crystal & symmetry & case & functional & remark & result \\
\hline
Sr2AlGeP & P21/m & (010) slab, 4.2 Å film & HSE06 hybrid DFT & - & average nearest-neighbor distance 2.602 Å; separation of the film's two opposite outermost atomic planes 3.249 Å; shortest interatomic distance 2.284 Å \\
Ca2ZrSnP3N & Pm & - & DFT (PBEsol) & - & V/N 19.8 Å^3/atom \\
MgTi4N5 & Immm & (010) slab, 8.4 Å film & EV93 & - & D(E) averaged from about 0.2 eV below to about 0.2 eV above EF 0.312 states/eV per atom \\
ZnIn5Ga4 & C2/m & - & r2SCAN meta-GGA & - & formation energy per atom 0.09 eV atom⁻¹ \\
Al6C3N2 & R-3m & point defect Ti_Al (next to 1 N), 1 in 24 & TM & doubtful & net magnetic moment of the simulation cell (spin only) 0.143 Bohr magnetons; highest spin magnetic moment among all atomic sites 0.115 Bohr magnetons \\
In2Si2O7 (indium pyrosilicate) & C2/m & point defect Se_Si, 1 in 6 & PBEsol+D3 & - & calculated largest spacing between adjacent energy levels near the Fermi level 2.282 eV; calculated energy gap between occupied and unoccupied states 2.282 eV \\
W4AlIn3O16 & P-1 & - & DFT (PBEsol) & - & D(E) averaged from about 0.4 eV below to about 0.4 eV above EF 0.413 states/eV per atom; ΔH_mix relative to WAlO4 (I41/a) and WInO4 (I41/a) 27.71 meV/atom \\
CuSn2GaO4 & C2/m & (100) slab, 16.9 Å film & SevenNet-l3i5 (machine-learned potential) & - & surface energy γ 0.22 J/m^2 \\
kesterite Cu2ZnGeTe4 & - & - & HSE06 hybrid DFT & - & calculated energy gap between occupied and unoccupied states 0.695 eV \\
WCo8 & I4/mmm & (001) slab, 3.5 Å film & r2SCAN meta-GGA & - & net magnetic moment μ 1.42 μB per atom \\
Ca2PbI6 & P-31m & neutral point defect Va_Ca, 27-atom cell & rVV10 & - & calculated largest spacing between adjacent energy levels near the Fermi level 2.994 eV; calculated energy gap between occupied and unoccupied states 0.000 eV \\
KInW2O8 (potassium indium double tungstate) & P-3m1 & neutral point defect H_i, 36-atom cell & HSE06 hybrid DFT & - & greatest distance moved by any host atom 0.385 Å \\
GaBiO4 & Cmmm & (010) slab, 10.1 Å film & SCAN & - & calculated lowest direct band-gap energy E_dir 0.443 eV \\
Ca2GeS4 & Fddd & (001) surface, 11.3 Å film & DFT (PBEsol) & - & valence band maximum below the vacuum level 6.10 eV \\
BaSrTl2I6 & R3 & - & r2SCAN meta-GGA & - & c44 5.26 GPa; Voigt-Reuss-Hill Poisson ratio ν_VRH 0.392; longitudinal sound velocity vl (polycrystalline) 2.052 km/s; polycrystalline transverse sound velocity 0.866 km/s; Debye temperature ΘD from the average sound velocity 79.02 K \\
In4Hf2SnO12 & P1 & - & DFT (PBEsol) & - & strong-absorption onset (α = 10 μm⁻¹) 3.631 eV; reflectance (589 nm) 16.19 %; n(589 nm) 2.346; optical constant k at λ = 589 nm 0.003; n(193 nm) 2.300; optical constant k at λ = 193 nm 0.967 \\
Ba2LaNbO6 & C2/m & Ir substituting for Nb, 1 in 4 & HSE06 hybrid DFT & - & cell parameter a 10.46 Å; lattice parameter b 6.072 Å; unit cell dimension c 6.133 Å; mean dopant-site bond length (CN = 6) 1.968 Å; per-atom volume change ΔV/V0 -0.673 % \\
CoTi2Se4 & - & (110) thin film, about 10 Å thick & r2SCAN meta-GGA & - & D(E) averaged from about 0.2 eV below to about 0.2 eV above EF 0.403 states/eV per atom; spin polarization near the Fermi level -17.79 %; highest spin magnetic moment among all atomic sites 1.522 Bohr magnetons \\
L21 CeCu2In & - & neutral point defect Va_In, 32-atom cell & BEEF-vdW & - & highest spin magnetic moment among all atomic sites 0.695 Bohr magnetons \\
Nb6Mo5Mn & Immm & (001) slab, 6.7 Å film & DFT (PBEsol) & - & vacuum work function 4.73 eV \\
Ta5CN4 & P-6m2 & point defect P_N (site 2 of 2), 1 in 16 & DFT (PBEsol) & - & substitution energy 2.99 eV \\
Pb4S3Se & Fmm2 & point defect Bi_Pb (next to 5 S and 1 Se), 1 in 16 & HSE06 hybrid DFT & - & calculated largest spacing between adjacent energy levels near the Fermi level 0.590 eV; calculated energy gap between occupied and unoccupied states 0.000 eV \\
ZrAuGa & P-6m2 & - & r2SCAN meta-GGA & - & D(E) averaged from about 0.2 eV below to about 0.2 eV above EF 0.287 states/eV per atom \\
NaLiBe2P2 & P-3m1 & (11-20) slab, 7.3 Å film & r2SCAN meta-GGA & - & surface energy γ 0.81 J/m^2 \\